Simulation summary

Within DFT (PBEsol), the point defect Rb_Cs in Cs2RuCl6 [Fm-3m] (1 out of 8) is found to have a total spin magnetic moment of the cell of 8 μ_B and a maximum local spin moment of 1.305 μ_B.
The point defect Si_B (site 1 of 2) in β-MnB4O7 (1 out of 16) was studied in DFT (r2SCAN), where its total spin magnetic moment of the cell equals 19 μ_B and its maximum local spin moment equals 4.376 μ_B.
Within DFT (LDA), the point defect Mn_As (6-fold site) in As2Se3 [C2/m] (1 out of 12) is found to have a total spin magnetic moment of the cell of 4 μ_B and a maximum local spin moment of 3.561 μ_B.
Within r²SCAN+D4, the point defect Ag_In^0 (site 2 of 2) in NaAgIn2Te4 [I-4] (32-atom supercell) (remark: doubtful: the moment doesn't fit the electron count, so bands are partly filled on this k-mesh) is found to have a total spin magnetic moment of the cell of 1.19 μ_B and a maximum local spin moment of 0.119 μ_B.